| crystal | space group | system | expt. | functional | remark | surface energy [J m⁻²] |
|---|---|---|---|---|---|---|
| La2IrRhB2N2 | P-4m2 | (001) surface, 15.0 Å film | - | rev-vdW-DF2 | doubtful: it includes the strain energy of another functional's geometry | 1.19 |
| Hg3ZnS4 | Cm | (010) surface, 4.0 Å film | - | DFT-r2SCAN | - | 0.23 |
| (100) Sn5AuP4 surface | I4/mmm | 7.8 Å thick | - | DFT (LDA) | doubtful: it includes the strain energy of another functional's geometry | 0.75 |
| (100) FeMnYGe2 surface | I-4m2 | 7.8 Å thick | - | DFT-r2SCAN | - | 1.63 |
| Ca2BiSb | R3m | (11-20) surface, 7.3 Å film | - | DFT-r2SCAN | - | 0.73 |
| β-PtO2 | Pnnm | (100) surface, 11.2 Å film | - | r²SCAN+D3(BJ) | - | 2.22 |
| (001) Nb surface | Cccm | 7.2 Å thick | Nb (Im-3m): mean surface energy = 2.1 J/m² (high temperature, near melting point) | EAM (force field) | - | 1.82 |
| (110) Ga2In3Mg4 surface | C2/m | 8.0 Å thick | - | DFT-HSE06 | doubtful: it includes the strain energy of another functional's geometry | 0.57 |
| (100) Pd8SbP2 surface | C2/m | 10.6 Å thick | - | HSEsol | doubtful: it includes the strain energy of another functional's geometry | 1.32 |
| (11-20) Hg2Cd3Se5 surface | R3m | 4.3 Å thick | - | PET-OMat-S (machine-learned potential) | - | 0.16 |
| (10-10) Al3CoTa2 surface | P63/mmc | 8.8 Å thick | - | DFT-PBEsol | - | 2.24 |
| (001) Re4YSi2 surface | P42/mnm | 4.1 Å thick | - | DFT-HSE06 | doubtful: it includes the strain energy of another functional's geometry | 3.08 |
| (001) In2PdLa surface | Cmcm | 14.9 Å thick | - | DFT-r2SCAN | - | 1.06 |
| (001) TlK2Br3 surface | Immm | 20.9 Å thick | - | MACE-MPA-0 (machine-learned potential) | - | 0.23 |
| CoAuSn4 | P4/mmm | (101) surface, 11.1 Å film | - | DFT-PBEsol | - | 0.59 |
| (100) CdCsAs surface | P4/nmm | 13.8 Å thick | - | PET-OMAD-S (machine-learned potential) | - | 0.38 |